{"formula": "Cu", "sg": "Fm-3m", "case": "unsupported 0.72-nm-thick nanosheet with (100) faces, made, 4 atomic planes, ordered array of 7.8 H adatoms per nm² on the upper surface", "xc": "RPBE on rescaled r2SCAN geometries", "DOS at EF per conductor atom [states/(eV atom)]": 0.280}